DFT results

gaseous CaMe, name: methylcalcium by ωB97X-D3(BJ) → r(Ca-C) 2.355 Å